Simulation summary

compound  symmetry  case  functional  remark  result  experiment
(100) Rb2MgHF3 surface  Immm  4.0 Å slab  r²SCAN+rVV10  -  theoretical direct band gap 4.448 eV  -
InSbSeTe2  -  V_Se (q = 0) in a sheet, 35-atom supercell, elemental reference states  hybrid DFT (HSE06)  doubtful  energy of formation 1.55 eV  -
NbTeI3  P2/c  sheet, 2 layers  HSE06+D3(BJ)  -  electron affinity 4.28 eV  -
monostrontium ruthenate (SrRuO3)  C2221  V_Sr (q = 0) (10-fold site), 40-atom supercell  HSEsol  -  mean density of states in a window of roughly ±0.4 eV centred on EF 0.348 states/eV per atom  -
(001) La4GeSb surface  P21/m  8.6 Å slab  DFT-PBEsol  -  surface energy σ 0.91 J/m²  -
(11-20) RuCo2Ag surface  P3m1  3.9 Å slab  DFT (r2SCAN)  -  magnetic moment per atom 1.39 Bohr magnetons per atom  -
(10-10) MnSn surface  P6/mmm  7.7 Å slab  PBEsol+DMFT  -  largest screened d-shell local moment in the paramagnetic phase 3.327 Bohr magnetons; max. instantaneous d moment 3.514 Bohr magnetons  -
Al2Ga3N3As2  C2  -  DFT (r2SCAN)  -  volume 14.7 Å³ per atom  -
Ba2ScRuO6  Fm-3m  La substituting for Ba, 1 in 6  DFT (r2SCAN)  not the ground state  mean density of states in a window of roughly ±0.4 eV centred on EF 0.167 states/eV per atom; spin polarization near the Fermi level -99.56 %; total spin magnetic moment of the cell 8 Bohr magnetons; largest on-site spin moment 1.838 Bohr magnetons  -
MgLa2Sn9  P4/mmm  V_Sn (q = 0) (site 3 of 4), 24-atom supercell, elemental reference states  r²SCAN+SOC  doubtful  energy of formation 0.86 eV  -
SrGe2O5  C2/c  Ga_Ge (6-fold site), 1 out of 8  DFT (LDA)  doubtful: it includes the strain energy of another functional's geometry  substitution energy E_sub 1.11 eV  -
karrooite (MgTi2O5)  Cmcm  -  RS-DDH  -  theoretical widest gap in the density of states around EF 4.933 eV; theoretical E_LUMO − E_HOMO 4.933 eV  band gap = 3.4 eV (pseudobrookite)
B5N2PAs2  Cm  neutral B vacancy (site 4 of 5), 30-atom cell, from the pure elements  hybrid DFT (HSE06)  doubtful: it includes the strain energy of another functional's geometry  energy of formation 1.02 eV  -
TiTaZnC  R3m  (11-20) surface, 6.1 Å film  hybrid DFT (HSE06)  -  mean density of states in a window of roughly ±0.2 eV centred on EF 0.548 states/eV per atom  -
ordered Hg0.25Zn0.75Te  Pmm2  Br_Te (next to 2 Hg and 2 Zn), 1 out of 16  r²SCAN+SOC  doubtful: it includes the strain energy of another functional's geometry  substitution energy E_sub 0.32 eV  -
(010) MgY3Ir3Zn2 surface  Amm2  18.3 Å slab  SG4  -  work function 2.84 eV  -